With r²SCAN+rVV10, we obtain for hcp Ru(0001) under a graphene monolayer (cell cross-section parallel to the surface: 101 Å²) a mean Ru–C bond distance across the interface between added atoms and substrate of 2.45 Å.